Compound; Case; Theory; Remark; Result
GaN(0001), with OH on three in four of the top Ga atoms and H2O on the rest; reaction O-H* + MoO2Cl2 → O-MoO2Cl* + HCl (first ligand exchange), 1.05 nm² cell; r2SCAN+rVV10; "other bonds change too; the polar slab has an unscreened field"; "zero-point correction to the activation barrier (from the adsorbed state) -0.14 eV; zero-point correction to the transition-state energy (relative to the separated reactants) -0.10 eV; zero-point correction to the adsorption energy before reaction 0.03 eV; zero-point correction to the reaction energy (from the separated reactants to the separated products) -0.11 eV"
bare Cu(111); etch step CH3F(g) → CH3 (on 3 Cu) + F (on 3 Cu) (CH3F breaking its C-F bond), 0.88 nm² cell; r2SCAN+rVV10; -; "zero-point correction to the activation barrier (from the adsorbed state) -0.14 eV; zero-point correction to the transition-state energy (relative to the separated reactants) -0.11 eV; zero-point correction to the adsorption energy before reaction 0.03 eV; zero-point correction to the reaction energy (from the separated reactants to the product) -0.08 eV"
H-covered (0001) surface of AlN; "reaction Ga(CH3)3(g) + H* → Ga(CH3)2* + CH4(g) (exchange with a surface group; the molecule's C atom bonds to the surface group's H atom, and the rest of the molecule stays on the surface) at a surface Al atom, H on three top atoms in four, 1.00 nm² cell"; r2SCAN+rVV10; other bonds change too; "zero-point correction to the activation barrier (from the start of the path) -0.12 eV; zero-point correction to the transition-state energy (relative to the separated reactants) -0.03 eV"
Si(111), with one Br on each top Si atom; "etch step (*Si)2SiBr2 → the surface without it + SiBr2(g) (SiBr2 leaving; once the site has reacted with 1 HBr), 1.15 nm² cell"; r2SCAN+rVV10; "includes the strain of a crowded layer; other bonds change too"; "zero-point correction to the activation barrier -0.06 eV; zero-point correction to the reaction energy (to the separated products) -0.10 eV"
(0001)-oriented β-Si3N4 covered by OH and NH species at respective areal densities of 6.0 and 6.0 per nm²; etch step (*N)2(*NH)Si(OH) + HF(g) → (*N)(*NH)SiF(OH) + *NH (HF breaking the Si-N back bond (to *N)), 1.50 nm² cell; r2SCAN+rVV10; the surface is metastable, as it has a lower form; "zero-point correction to the activation barrier (from the adsorbed state) -0.01 eV; zero-point correction to the transition-state energy (relative to the separated reactants) 0.07 eV; zero-point correction to the adsorption energy before reaction 0.08 eV; zero-point correction to the reaction energy (from the separated reactants to the product) 0.11 eV"
low-cristobalite SiO2(101) carrying 4.9 single silanol (≡Si–OH) sites per nm²; etch step (*O)3SiCl + HF(g) + H2O(g) → (*O)2SiClF + *OH + H2O(g) (HF breaking the Si-O back bond, with H2O as the proton's relay), 1.63 nm² cell; r2SCAN+rVV10; -; "zero-point correction to the activation barrier (from the adsorbed state) 0.02 eV; zero-point correction to the transition-state energy (relative to the separated reactants) 0.20 eV; zero-point correction to the co-adsorption energy of both molecules before reaction 0.18 eV; zero-point correction to the reaction energy (from the separated reactants to the separated products) 0.11 eV"
chlorinated monoclinic HfO2(-111) (2.3 terminal + 6.9 bridging Cl nm⁻²); etch step *HfCl3 + HCl(g) → *HfCl3-Cl + H (on 1 O) (HCl splitting its H-Cl bond), 1.31 nm² cell; r2SCAN+rVV10; includes the strain of a crowded layer; "zero-point correction to the activation barrier (from the adsorbed state) -0.04 eV; zero-point correction to the transition-state energy (relative to the separated reactants) 0.00 eV; zero-point correction to the adsorption energy before reaction 0.04 eV; zero-point correction to the reaction energy (from the separated reactants to the product) 0.14 eV"
bare amorphous InGaZnO4; "etch step *ZnBr + HBr(g) → *ZnBr-Br + H (on 1 O) (HBr splitting its H-Br bond; once the site has reacted with 1 HBr), at a site with one Zn that starts bonded to O at 1.95, O at 2.03, O at 2.04 and Br at 2.41 Å, 1.16 nm² cell"; r2SCAN+rVV10; one patch of a glass that a learned potential made; "zero-point correction to the activation barrier (from the adsorbed state) -0.04 eV; zero-point correction to the transition-state energy (relative to the separated reactants) -0.01 eV; zero-point correction to the adsorption energy before reaction 0.04 eV; zero-point correction to the reaction energy (from the separated reactants to the product) 0.13 eV"
clean Ge(001)-(2×1) surface; reaction P (adatom) + Ge (top layer) → P (top layer) + Ge (adatom) (an adatom's exchange into the top layer), 2.56 nm² cell; r2SCAN+rVV10; -; "zero-point correction to the activation barrier -0.01 eV; zero-point correction to the reaction energy 0.00 eV"
bare Si(001)-(2×1) surface, biaxial strain −1.5%; reaction Pb (adatom) + Si (top layer) → Pb (top layer) + Si (adatom) (an adatom's exchange into the top layer), 2.29 nm² cell; r2SCAN+rVV10; a structure isn't fully relaxed; zero-point correction to the activation barrier -0.02 eV
otherwise hydrogen-terminated Si(001) 2x1 surface; reaction Si3H8(g) → Si2H5* + SiH3* (dissociative adsorption) at neighbouring atoms of two dimers in one row (bare Ge and bare Ge), 2.36 nm² cell; r2SCAN+rVV10; -; "zero-point correction to the activation barrier (from the adsorbed state) 0.01 eV; zero-point correction to the transition-state energy (relative to the separated reactants) 0.03 eV; zero-point correction to the adsorption energy before reaction 0.01 eV; zero-point correction to the reaction energy (from the separated reactants to the product) 0.06 eV"
clean (100) surface of NiO; etch step CHF3(g) → CHF2 (near the surface, with no covalent bond to it) + F (on 1 Ni) (CHF3 breaking its C-F bond), 1.38 nm² cell; r2SCAN+rVV10; "its electronic state is in doubt; no Hubbard U"; "zero-point correction to the activation barrier (from the adsorbed state) -0.16 eV; zero-point correction to the transition-state energy (relative to the separated reactants) -0.14 eV; zero-point correction to the reaction energy (from the separated reactants to the product) -0.10 eV"
4H-SiC(0001) with H on all other sites; reaction H(g) + F* → HF(g) (abstraction by a radical) at a surface Si atom, a neighbouring Si bears H, 0.98 nm² cell; r2SCAN+rVV10; -; "zero-point correction to the activation barrier (from the adsorbed state) 0.01 eV; zero-point correction to the transition-state energy (relative to the separated reactants) 0.03 eV; zero-point correction to the adsorption energy before reaction 0.02 eV; zero-point correction to the reaction energy (from the separated reactants to the separated products) 0.16 eV"
clean Si(001)-2×1; "reaction SiH4(g) → SiH3* + H* (dissociative adsorption; SiH3 goes to the Sb atom and H to the Si atom) at the two atoms of one dimer (bare Si and bare Sb), 2.36 nm² cell"; r2SCAN+rVV10; "other bonds change too; the saddle covers only part of the step"; "zero-point correction to the activation barrier (from the adsorbed state) -0.05 eV; zero-point correction to the transition-state energy (relative to the separated reactants) -0.03 eV"
bare Ti(0001); reaction MoCl5 → MoCl4* + Cl* (dissociative adsorption), 1.19 nm² cell; r2SCAN+rVV10; r2SCAN+rVV10's magnetism here may be an artefact; "zero-point correction to the activation barrier (from the adsorbed state) -0.01 eV; zero-point correction to the transition-state energy (relative to the separated reactants) 0.02 eV; zero-point correction to the adsorption energy before reaction 0.03 eV; zero-point correction to the reaction energy (from the separated reactants to the product) 0.03 eV"
fluorinated anatase TiO2(101), with 5.2 terminal F and 5.2 bridging F per nm²; etch step *TiF2 + *O + HF(g) + H2O(g) → *TiF2-F + *O-H + H2O(g) (HF splitting its H-F bond over TiF2 and O, with H2O as the proton's relay), 1.16 nm² cell; r2SCAN+rVV10; the saddle covers only a later part of the step; "zero-point correction to the activation barrier (from the adsorbed state) 0.04 eV; zero-point correction to the transition-state energy (relative to the separated reactants) 0.21 eV"
(100) face of β-ZrF4; ligand transfer F* + GeCl4 → Cl* + GeFCl3, which hands Cl to a top Zr atom (originally bonded to 6 F), 1.54 nm² cell; r2SCAN+rVV10; -; "zero-point correction to the activation barrier (from the adsorbed state) 0.00 eV; zero-point correction to the transition-state energy (relative to the separated reactants) 0.03 eV; zero-point correction to the adsorption energy before reaction 0.03 eV; zero-point correction to the reaction energy (from the separated reactants to the separated products) 0.00 eV"
W(110), with half a layer of O in threefold hollows (2×1); "etch step *W + *OH + HF(g) → *W-F + H2O(g) (HF turning OH into H2O; once the site has reacted with 1 HF), 1.13 nm² cell"; r2SCAN+rVV10; -; "zero-point correction to the activation barrier (from the adsorbed state) -0.03 eV; zero-point correction to the transition-state energy (relative to the separated reactants) 0.06 eV; zero-point correction to the adsorption energy before reaction 0.08 eV; zero-point correction to the reaction energy (from the separated reactants to the separated products) -0.01 eV"
clean InP(001)-2×4 with mixed dimers; "reaction Ga(C2H5)3(g) → Ga(C2H5)2* + C2H5* (dissociative adsorption; Ga(C2H5)2 goes to the P atom and C2H5 to the In atom) at the two atoms of one dimer (bare In and bare P), 2.77 nm² cell"; r2SCAN+rVV10; -; "zero-point correction to the activation barrier (from the adsorbed state) -0.01 eV; zero-point correction to the transition-state energy (relative to the separated reactants) -0.01 eV; zero-point correction to the adsorption energy before reaction 0.00 eV; zero-point correction to the reaction energy (from the separated reactants to the product) 0.01 eV"
bare β-Ga2O3(010); ligand transfer O* + MoF6 → O-MoF5* + F*, which hands F to a top Ga atom (originally bonded to 3 O), 1.37 nm² cell; r2SCAN+rVV10; "a surface atom is also pulled from its site; the surface is metastable, as it has a lower form"; "zero-point correction to the activation barrier (from the adsorbed state) -0.02 eV; zero-point correction to the adsorption energy before reaction 0.07 eV"
clean Si0.75Ge0.25(001)-(2×1) surface of a layer commensurate with the silicon lattice (−1.0% in-plane strain); "reaction SiH3CH3(g) → SiH2CH3* + H* (dissociative adsorption; SiH2CH3 goes to the Ge atom and H to the Si atom) at the two atoms of one dimer (bare Si and bare Ge), 2.36 nm² cell"; r2SCAN+rVV10; one random arrangement of the alloy; "zero-point correction to the activation barrier (from the adsorbed state) -0.02 eV; zero-point correction to the transition-state energy (relative to the separated reactants) 0.00 eV; zero-point correction to the adsorption energy before reaction 0.02 eV; zero-point correction to the reaction energy (from the separated reactants to the product) 0.04 eV"
hydroxylated monoclinic ZrO2(-111), with 4.5 bridging OH per nm²; "reaction O-H* + O-Zr(NEtMe)3* → (O)2Zr(NEtMe)2* + HNEtMe (later ligand exchange; following O-H* + Zr(NEtMe)4 → O-Zr(NEtMe)3* + HNEtMe; the grafted Zr is bonded to two O of the surface), 1.33 nm² cell"; r2SCAN+rVV10; -; zero-point correction to the activation barrier -0.14 eV
bare Si(001)-(2×1) surface, biaxial strain −1.5%; reaction Sn (adatom) + Si (top layer) → Sn (top layer) + Si (adatom) (an adatom's exchange into the top layer), 2.29 nm² cell; r2SCAN+rVV10; a bare dimer is flat rather than buckled in some state; "zero-point correction to the activation barrier (from an intermediate) -0.02 eV; zero-point correction to the reaction energy 0.00 eV"
bare Si(001)-(2×1) surface, biaxial strain +1.5%; "reaction Al (second layer) + Si (top layer) → Al (top layer) + Si (second layer) (direct exchange between the top two layers; the two bonded atoms swap places directly, with no adatom or vacancy to help), 2.44 nm² cell"; r2SCAN+rVV10; "a bare dimer is flat rather than buckled in some state; on this stretched face a flat dimer may be lower"; "zero-point correction to the activation barrier -0.05 eV; zero-point correction to the reaction energy 0.01 eV"
clean (110) surface of IrO2; etch step CF4(g) → CF3 (on 1 Ir and 1 O) + F (on 1 Ir) (CF4 breaking its C-F bond), 1.20 nm² cell; r2SCAN+rVV10; a structure isn't fully relaxed; "zero-point correction to the activation barrier (from the adsorbed state) -0.04 eV; zero-point correction to the transition-state energy (relative to the separated reactants) -0.01 eV"
bare MgO(100) slab; etch step COF2(g) → COF (on 1 Mg and 1 O) + F (on 2 Mg) (COF2 breaking its C-F bond), 1.41 nm² cell; r2SCAN+rVV10; "the path starts from an adduct; the saddle covers only a later part of the step; the saddle may be that of another motion"; zero-point correction to the activation barrier (from the start of the path) 0.00 eV
RuAl(110) at a terrace F density of 4.0 per nm²; etch step *AlF + *F → AlF2(g) (the Al is an adatom, and takes F from the terrace), 1.00 nm² cell; r2SCAN+rVV10; r2SCAN+rVV10's magnetism here may be an artefact; zero-point correction to the activation barrier -0.01 eV
clean AlAs(110); "reaction AsH3(g) → AsH2* + H* (dissociative adsorption; AsH2 goes to the Al atom and H to the As atom) at two bonded surface atoms (bare Al and bare As), 1.36 nm² cell"; r2SCAN+rVV10; -; "zero-point correction to the activation barrier (from the adsorbed state) -0.10 eV; zero-point correction to the transition-state energy (relative to the separated reactants) -0.03 eV; zero-point correction to the adsorption energy before reaction 0.07 eV; zero-point correction to the reaction energy (from the separated reactants to the product) 0.01 eV"
unpassivated Ge(100) surface, p(2×2) reconstruction with buckled dimers; etch step CH3Cl(g) → CH3 (on 1 Ge) + Cl (on 1 Ge) (CH3Cl breaking its C-Cl bond), 1.28 nm² cell; r2SCAN+rVV10; -; "zero-point correction to the activation barrier (from the adsorbed state) -0.04 eV; zero-point correction to the transition-state energy (relative to the separated reactants) -0.01 eV; zero-point correction to the adsorption energy before reaction 0.03 eV; zero-point correction to the reaction energy (from the separated reactants to the product) 0.00 eV"
α-Al2O3(0001), hydroxylated, 15.3 bridging OH groups/nm²; "reaction O-H* + (O)2MoF4* → (O)3MoF3* + HF (later ligand exchange; following O-H* + MoF6 → O-MoF5* + HF and then O-H* + O-MoF5* → (O)2MoF4* + HF; the grafted Mo is bonded to two O and one OH of the surface), 1.37 nm² cell"; r2SCAN+rVV10; -; "zero-point correction to the activation barrier -0.12 eV; zero-point correction to the reaction energy (to the separated products) -0.13 eV"
H-covered Ge(001)-2×1, with one C atom as the first atom's partner in its dimer; reaction H* + H* → H2(g) (recombinative desorption) at neighbouring atoms of two dimers in one row (Ge-H and Ge-H), 2.56 nm² cell; r2SCAN+rVV10; -; "zero-point correction to the activation barrier -0.09 eV; zero-point correction to the reaction energy (to the separated products) -0.15 eV"
bare In0.5Ga0.5As(110); "etch step *AsH2 + *AsH → *As + AsH3(g) (AsH3 forming from AsH2 and a neighbouring AsH; once the site has reacted with 3 HF), 1.46 nm² cell"; r2SCAN+rVV10; "the alloy is an ordered stand-in; the initial surface may have a lower form; the saddle covers only a later part of the step"; zero-point correction to the activation barrier -0.09 eV